* gas-phase dissociation MoO2Cl(OEt) → MoO2Cl + OEt: ωB97M-V//ωB97X-D3(BJ) (remark: not checked against measurements; a structure keeps a stray imaginary mode) ΔE_diss(0 K) 4.06 eV
* reaction WBr* + H* → W* + HBr* on W(110): harmonic transition-state theory on r²SCAN+rVV10//rev-vdW-DF2 (remark: the same calculation in rev-vdW-DF2 missed its lab check on barriers; a lower minimum lies just before the saddle) log10(k_f/s⁻¹) at 200 °C, per site at unit coverages -16.7, log10(k_f/s⁻¹) at 300 °C, per site at unit coverages -11.4, log10(k_f/s⁻¹) at 400 °C, per site at unit coverages -7.6
* O interstitial in amorphous In-Ga-Zn-O (In:Ga:Zn = 2:3:1), at a site where it rests at charge 0 as a peroxide ion, with O bonded to Ga at 1.94 Å, In at 2.25 Å, Ga at 2.29 Å, and O bonded to In at 2.21 Å, In at 2.35 Å: HISS (remark: a learned potential made the glass; not checked against measurements, and a related check on crystals missed; a single hole may be bound too weakly; one site in one model; a lower form of another sort isn't counted) transition level ε(1-/0) measured down from the CBM 0.82 eV, transition level ε(2-/1-) measured down from the CBM 2.01 eV, acceptor ionization energy (1-/0) 2.65 eV, transition level ε(2-/1-) measured from the VBM 1.46 eV
* the reaction AlI* + H* → Al* + HI* on Al/Ir-terminated IrAl(110): RPBE//rev-vdW-DF2 (remark: probably too high; only an estimate, as no saddle converged) activation energy E_a (reference: reactants adsorbed separately) 2.40 eV